Simulation summary

Formula  Case  Theory  Remark  Infrared intensity (per cell, summed over both in-plane directions) [km/mol]
α-cristobalite SiO2(101) with 4.9 single silanols per nm²  band of the antisymmetric C-H stretch of CH3 bonded to C (4 modes per cell) at the reacting site after the step O-H* + SiMe3(NEt2) → O-SiMe2(NEt2)* + CH4, 1.6 nm² cell  PBEsol  not checked against measurements; the product may have lower forms; rough, from few k-points  56